Calculated properties

La₃Rh₆Ge₅ (lanthanum rhodium germanide) (No. 59)
functional: r²SCAN
5d orbital population per La atom (occupied states): 2.1
La 5d-band center vs. EF (occupied states): -2.75 eV
4f orbital population per La atom (occupied states): 0.2
La 4f-band center vs. EF (occupied states): -1.96 eV
4d orbital population per Rh atom (occupied states): 8.3
Rh 4d-band center vs. EF (occupied states): -2.73 eV

intermetallic Sc₂PtAu (No. 26)
functional: r²SCAN
3d orbital population per Sc atom (occupied states): 1.8
Sc 3d-band center vs. EF (occupied states): -2.42 eV
5d orbital population per Pt atom (occupied states): 9.0
Pt 5d-band center vs. EF (occupied states): -3.58 eV
5d orbital population per Au atom (occupied states): 9.6
Au 5d-band center vs. EF (occupied states): -5.51 eV

C18H8CuF4N2O4 (P-1)
functional: r²SCAN+rVV10
2p orbital population per N atom (occupied states): 3.5
band center ε_2p − E_VBM of occupied N states: -5.15 eV
1s orbital population per H atom (occupied states): 0.7
band center ε_1s − E_VBM of occupied H states: -6.32 eV
3d orbital population per Cu atom (occupied states): 9.3
band center ε_3d − E_VBM of occupied Cu states: -2.12 eV

TaIr (Pmma)
functional: r²SCAN
5d orbital population per Ta atom (occupied states): 3.9
Ta 5d-band center vs. EF (occupied states): -2.95 eV
5d orbital population per Ir atom (occupied states): 7.9
Ir 5d-band center vs. EF (occupied states): -3.45 eV